First-principles data

- Fe2O3 (R-3c), (10-11) surface, 5.8 Å film: PBEsol DOS spin polarization near EF -47.05 %, largest local spin magnetic moment μ_spin 2.090 μ_B
- zinc blende SiGe (#216): optB88-vdW (remark: doubtful: it includes the strain energy of another functional's geometry) ΔEf 0.03 eV atom⁻¹
- KO3Cl(100) (#62), 6.9 Å thick film: PBE electron affinity χ 1.00 eV
- Hf7TiC4N4 (#25): PBE a-axis lattice constant 3.236 angstrom, cell parameter along the b axis 9.072 angstrom, lattice parameter c 6.482 angstrom
- orthorhombic PtSi (Pnma), Al substituting for Si, 6.25% Al: LAK N(E) within ~0.4 eV of EF 0.217 states/eV per atom
- Mg2Hg2SeTe3 (#25): HSE06 computed maximum gap around the Fermi energy 1.162 eV, computed HOMO-LUMO energy gap ΔEHL 1.162 eV
- TaNb3CN3 (#25), oxygen-for-nitrogen substitution (next to 2 Nb and 4 Ta), x_O = 8.33%: PBEsol a-axis lattice constant 2.861 angstrom, cell parameter along the b axis 2.956 angstrom, lattice parameter c 10.21 angstrom, doped-site bond distance d_avg, averaged over the 6 nearest neighbours 2.256 angstrom, volumetric strain based on volume per atom 0.117 %
- ZrSn2GeSi2N8 (#6): LDA (remark: doubtful: it includes the strain energy of another functional's geometry) alloy formation enthalpy from the Pm parent compounds Sn3GeSi2N8 and Zr3GeSi2N8 0.995 meV per atom